| Formula | Space group | System | Theory | Remark | Result |
|---|---|---|---|---|---|
| initially bare Ru(10-10), after adsorbing 6.5 H per nm² | - | reaction 1/2 H2(g) → H(surface), 0.92 nm² cell | RPBE//r2SCAN+rVV10 | r2SCAN+rVV10 missed its lab check; its electronic state is in doubt; r2SCAN+rVV10's magnetism here may be an artefact | mean energy change of the reaction on going from zero to this coverage -0.44 eV; mean ΔE_rxn from 4.4 nm⁻² up to this coverage -0.46 eV |
| hydroxylated α-cristobalite SiO2(101) (single silanols, 4.9 OH/nm²) | - | reaction La-O-H* + ZrCl4 → La-O-ZrCl3* + HCl (next cycle's ligand exchange; following O-H* + LaCp3 → O-La(C5H5)2* + CpH and then O-La(C5H5)2* + H2O → O-La(C5H5)(OH)* + CpH and then O-La(C5H5)(OH)* + H2O → O-La(OH)2* + CpH; the grafted La is bonded to two O and two OH of the surface), 1.63 nm² supercell | r2SCAN+rVV10 | the starting surface has a lower form | post-step minus pre-step surface dipole moment per cell (outward positive, any released gas excluded) -0.38 e Å |
| amorphous Ga-Zn oxide (Ga:Zn = 1:2) | - | Ga atom (bonded to 4 O; 3.77 Å from the defect) at an O vacancy (charge 0; the missing O was bonded to 1 Ga and 3 Zn; nearest metals Zn at 1.5 Å, Ga at 1.7 Å, Zn at 2.2 Å, Zn at 2.2 Å and Zn at 3.3 Å) | r2SCAN meta-GGA | not checked against measurements; a learned potential made the glass; with the core hole its sign may differ | Ga 1s BE shift (initial state only) vs. mean Ga BE of the defect-free film 0.11 eV; Ga 1s binding energy shift in the initial-state approximation, relative to the same atom without the defect 0.17 eV |
| the gas-phase ligand exchange AlF3 + Al(N(CH3)2)3 → Al(N(CH3)2)F2 + Al(N(CH3)2)2F | - | - | ωB97X-D3(BJ) | - | ΔS_r(T = 298 K, P = 1 bar) 28.0 J/(mol K); change in zero-point energy on reaction 1.1 kJ/mol |
| hydroxylated wurtzite ZnO(0001), with 5.6 bridging OH per nm² | - | O atom (bonded to C; 4.7 Å above the adsorbate-free surface's top heavy atom) of intact adsorbed Mo(CO)6, coverage 0.92 per nm² | PBEsol ΔSCF on r2SCAN+rVV10 geometries | not checked against measurements; the slab has an unscreened polarization field; a bond of the surface opens | core-level O 1s binding-energy shift relative to O bonded to C in gaseous hexacarbonylmolybdenum -3.98 eV |
| Mo | Im-3m | Al-P pair (Al on Mo's site and P on Mo's site), 108-site supercell, 4.47 Å apart, on lattice sites 4.46 Å apart, sharing 2 host neighbours | RPBE on rescaled r2SCAN geometries | the same calculation in r2SCAN missed its lab check on indium's pairs in Cu and Ag; may not be converged with the k-mesh | binding energy E_b (positive values indicate an attractive interaction) -0.006 eV |
| bare Si(001)-2×1 | - | band of the wag of SnH2 bonded to Ge (one mode per cell) at the reacting site after the step SnH4(g) → SnH3* + H* (at neighbouring atoms of two dimers in one row (bare Si and bare Ge)), cell area 2.4 nm² | rev-vdW-DF2 | not checked against measurements; the product may have lower forms | integrated IR absorption intensity per cell, polarised along the surface normal 17 km/mol |
| monoclinic ZrO2 | P21/c, No. 14 | Ge-Si pair (GeZr–SiZr), charge +1, spin 1/2, about C1 symmetry, nucleus: Si with 4 O at 1.64 to 1.68 Å, part of the defect, 2.84 Å from the atom with the most spin | HSE06 hybrid DFT | - | integrated spin magnetization in the atom's Voronoi volume -0.005 electrons; PAW-sphere s spin population of the atom -0.002 electrons; local p-channel spin population (PAW-sphere projection) -0.004 electrons; integrated d spin density inside the atomic PAW sphere 0.001 electrons |
| H-covered (000-1) surface of InN | - | reaction AlCl3(g) + H* → AlCl2* + HCl(g) (exchange with a surface group; the molecule's Cl atom bonds to the surface group's H atom, and the rest of the molecule stays on the surface) at a surface N atom, 0.75 ML H coverage, 1.30 nm² surface cell | r2SCAN+rVV10 | not checked against measurements | adsorption energy prior to reaction, negative for binding -3.79 eV; reaction energy after desorption of the gaseous product, relative to the separated reactants -0.51 eV; reaction energy from separated reactants to adsorbed products, before desorption -0.92 eV; energy needed to release the adsorbed product into the gas phase 0.41 eV |
| tetragonal SrTiO3 | I4/mcm, No. 140 | Ti-site Au (AuTi), charge 0, spin 1/2, about C1 symmetry, nucleus: Sr with 12 O at 2.62 to 2.97 Å, 3.38 Å from the atom with the most spin | r2SCAN on HSE06 geometries | this charge is never the stable one; some of the distortion may be the host's own; the isotropic part lacks core polarization | isotropic ⁸⁷Sr hyperfine coupling constant 1.22 MHz; b(⁸⁷Sr) (hyperfine convention A∥ = a + 2b) -0.02 MHz |
| Zn on Hf's site near the interface of amorphous HfO2 on amorphous InGa3Zn2O8 | - | 1.7 Å into the amorphous HfO2 from interface 1, at a site bonded to 6 O | TASK | one site in one model; involves a charge at which the stack's own anions bond to each other; not converged with the cell's size; the same calculation in HSE06 missed its lab check | defect level (0/-2) above E_V of a-InGa3Zn2O8 1.13 eV |
| the gas-phase oxygen transfer NiCl2 + N2O → NiOCl2 + N2 | - | - | PW6B95-D3(BJ)//ωB97X-D3(BJ) | the same calculation in ωB97M-V missed its lab check on activation energies; a far lower saddle may exist | activation enthalpy at 298 K (from separated reactants, quintet path) 268.8 kJ/mol |
| clean (-111) face of HfO2 in the monoclinic phase | - | C atom (in C6H4N3; bonded to N and 2 C; one of 2 alike) of reacted benzotriazole (split into C6H4N3 (on Hf) and H (on O)), at a coverage of 0.76/nm² | r2SCAN ΔSCF on r2SCAN+rVV10 geometries | not checked against measurements; other products may be lower | core-level C 1s binding-energy shift (relative to C bonded to N and 2 C in gaseous benzotriazole, a mean over 2 such atoms) -1.23 eV; initial-state part of the C 1s shift (relative to C bonded to N and 2 C in gaseous benzotriazole, a mean over 2 such atoms) -0.07 eV; final-state (screening) part of the C 1s shift (relative to C bonded to N and 2 C in gaseous benzotriazole, a mean over 2 such atoms) -1.16 eV |
| planar-constrained hexagonal h-ZnS with 25% of the cations replaced by Cd | - | zero stress, one Zn36Cd12S48 special quasirandom structure (SQS) | DFT-LDA | not checked against measurements | energy above the wurtzite phase 317.6 meV per formula unit |
| TiN(111), with a full layer of NH in the places of the next N | - | C atom (in C9H21O3Ti; bonded to 3 H and C; one of 6 alike) of the adsorbed product of the step N-H* + Ti(OiPr)4 → N-Ti(OiPr)3* + iPrOH, coverage 1.08 per nm² | r2SCAN ΔSCF on r2SCAN+rVV10 geometries | its lab check passed, but had no case like this; an idealized termination; the product may have lower forms; the hole is probably overscreened in this small cell | C 1s binding energy (referenced to the Fermi level, calibrated to one measured line) 286.30 eV |
| O vacancy with added Cl near the interface of HfO2/SiO2 on Si(001) | - | 0.1 Å inside the amorphous SiO2 layer from interface 1, the top (001) Si face | HSE06 hybrid DFT | one site in one model; one charge is only metastable; the passivant doesn't stay bonded at the defect; its rebonding leaves an atom further out short of a bond; its depth differs with its charge; this method missed its lab check | (0/-1) charge transition level above the Si VBM -1.49 eV |
| amorphous phase of In-Ga-Zn-O with 4:1:1 cation stoichiometry | - | O atom (bonded to 3 In; to 4 In without the defect; 3.21 Å from the defect) at interstitial H (charge -1; as a hydroxyl; nearest metals In at 2.6 Å, In at 2.7 Å, In at 2.7 Å, In at 2.7 Å and In at 2.7 Å) | r2SCAN meta-GGA | such values missed their lab check; a learned potential made the glass; the structure isn't a minimum in HSE06; it may ionize in a larger cell; metals trap two of the electrons, and in HSE06 such forms are almost never as stable as charge +1 | ¹⁷O NMR quadrupolar coupling parameter C_Q 4.84 MHz; electric field gradient asymmetry parameter 0.09 |
| alpha-Al2O3 | R-3c, No. 167 | Hf-N pair (HfAl–NO), charge +1, spin 1/2, about C1 symmetry, nucleus: Hf with 5 O at 1.97 to 2.14 Å and 1 N at 2.16 Å, part of the defect, 2.16 Å from the atom with the most spin | PBEsol on HSE06 geometries | - | integrated spin magnetization in the atom's Voronoi volume 0.014 electrons |
| SiO2-on-silicon system with (110) substrate orientation | - | Si atom (bonded to 1 F at 1.59 Å, 2 O at 1.60 to 1.61 Å and 1 Si at 2.32 Å; bonded to the added F; 1.3 Å into the amorphous SiO2 from the interface) at a Si dangling bond (backed by two O and one Si) with added F (charge 0; 1.7 Å into the amorphous SiO2 from the interface) in a stack | PBEsol ΔSCF on HSE06 geometries | atoms' shifts narrowly missed their lab check; one small model of the interface; the frozen core made Si's shifts 12% too large in test molecules | E_B(Si 2p, with defect) − E_B(Si 2p, same atom without defect) 0.77 eV; initial-state component of the Si 2p CLS vs. the same atom in the defect-free cell 0.58 eV; final-state term of ΔE_B(Si 2p) relative to the same atom in the defect-free model 0.19 eV |
| SiH3N(CH3)2 adsorbed on Si-terminated TaSi2(10-12) precovered with 7.9 CH3 per nm² | - | 1.53 nm² cell | rev-vdW-DF2 | this method missed its lab check on clean surfaces; the surface itself rearranges; an adsorbed state may be short-lived; it may split as it lands; the layer has a lower arrangement that the search missed; it binds differently on the clean surface | adsorption energy difference from the bare surface (positive if weaker) 1.18 eV |
| the reaction cyclo[CCH2CHCHCHCHCH2CH]* → cyclo[CCCH2CHCHCHCHCH2]* + H* on Al/Cu-terminated θ-CuAl2(101) | - | - | harmonic transition-state theory on RPBE//rev-vdW-DF2 | - | log10 of the backward rate constant in site⁻¹ s⁻¹ at 300 °C and unit coverages 8.3 |
| Al(CH3CH(CH2)CH3)Cl2* → AlCl2* + CH3CH(CH2)CH3* on the Al-terminated D0_23-ZrAl3(110) surface | - | - | rev-vdW-DF2 | this method missed its lab check | activation barrier relative to the adsorbed reactant 0.46 eV; E_TS − E(gas-phase reactant) -1.64 eV |
| Te-doped InGaZnO4 (R3m, 11.1% of In sites substituted, 1.4×10²¹ cm⁻³) | - | ordered uncharged dopants of point symmetry m, crystal with separate gallium and zinc layers, r2SCAN-optimized lattice of the undoped material, spin-orbit effects ignored | TASK on r2SCAN geometries | not checked against measurements; another form is close in energy, and other methods may prefer it | Fermi level position above the CBM 1.023 eV |
| α-PbO2-type TiO2 with 4 Sb for Ti and 1 Ti vacancy in 12 formula units | - | lowest arrangement found, stress-free, space group P1 | r2SCAN+rVV10 | not checked against measurements; the α-PbO2-type cell's phonons weren't tested | smallest unit-cell parameter 4.590 Å; length of the intermediate cell axis 4.956 Å; largest lattice constant 5.590 Å; V_cell/Z 31.79 Å3; greatest distance of any atom from its ideal site 0.22 Å |
| reaction of adsorbed SiH4 with adsorbed F to form adsorbed SiH3 and HF on the Si-terminated (210) surface of HfSi (lattice constants b < c < a) | - | - | RPBE//rev-vdW-DF2 | not checked against measurements | energy of reaction with all species adsorbed separately 1.37 eV |
| CH4 adsorbed on the (010) surface of ScSi with mixed Sc/Si termination (lattice parameters c < a < b) | - | - | detailed balance with unit sticking on rev-vdW-DF2 | this method missed its lab check on binding energies | log10 of the rate constant for desorption in s⁻¹ at 200 °C 11.2; log10 of the rate constant for desorption in s⁻¹ at 300 °C 11.4; log10 of the rate constant for desorption in s⁻¹ at 400 °C 11.6 |
| cleavage of the Al–N bond by aqueous OH⁻ in the AlCl2(H2O)-NHAl(OH)2(H2O) cluster model of AlN | - | explicit solvation by 3 extra waters, 1 molar etchant, hydrolytic mechanism | PBE0-D3(BJ)/SMD//B3LYP-D4 | this method missed its lab check; the metal has fewer neighbors than in many solids, so may react far more easily than its film; the metal may hold too few waters; ωB97M-V's barriers on metals are below measured ones; forms with a further bridge, which can be much lower, were left out | free energy of activation ΔG_act (25 °C, max. rise from reactants or any prior minimum) 37.7 kJ/mol; decadic logarithm of the Eyring–Polanyi rate per bond in s⁻¹ at 25 °C with etchant at 1 mol dm⁻³ 6.2 |
| ZnF2(110) plus one ZnF2 unit | - | reaction Zn(Me2amd)* + F* → ZnF(Me2amd)(g) (Me2amd = N,N'-dimethylacetamidinate) at the added Zn atom (originally bonded to 5 F), 1.65 nm² surface cell | RPBE//r2SCAN+rVV10 | not checked against measurements | energy change on desorption of the etch product 0.11 eV |
| ferroelectric o-phase (Pca21) ZrO2 (001) layer between two grounded W (110) contacts | - | 8 cation planes thick, bcc W strained to fit the film, abrupt single-domain model, polarization counted from cubic fluorite, with 1/2 O removed for each outermost cation at its top interface, polarized away from the top interface | r2SCAN+rVV10 | not checked against measurements | polarisation perpendicular to the film for its central atomic structure at E = 0, relative to Fm-3m fluorite 59.2 μC/cm2; electric displacement D at the film center 60.6 μC/cm2; relative change in out-of-plane lattice spacing from bulk to film center at the same in-plane lattice -0.3 %; mean bulk cation–anion polar displacement along the out-of-plane direction 0.29 Å |
| the reaction CH2CH* + O* → CH2C* + OH* on Ir(100) | - | - | harmonic transition-state theory on rev-vdW-DF2 | this method missed its lab check on barriers | log10 of the forward rate constant in s⁻¹ at 200 °C, per site at unit coverages 5.1; log10 of the forward rate constant in s⁻¹ at 300 °C, per site at unit coverages 6.5; log10 of the forward rate constant in s⁻¹ at 400 °C, per site at unit coverages 7.5; log10 of the backward rate constant in site⁻¹ s⁻¹ at 300 °C and unit coverages 4.8 |
| interstitial chlorine in amorphous indium zinc oxide (In:Zn = 1:1) | - | mean across sites | r2SCAN meta-GGA | a learned potential made the glass; not checked against measurements; a lower hop is often missed; one hop doesn't show how mobile it is | minimum single-hop activation energy for Cl migration, q = -1 1.41 eV |
| the gas-phase protolysis InCp + HCl → InCl + CpH | - | - | PBE0-D3(BJ)//ωB97X-D3(BJ) | - | ΔH of reaction at 298 K -28.0 kJ/mol |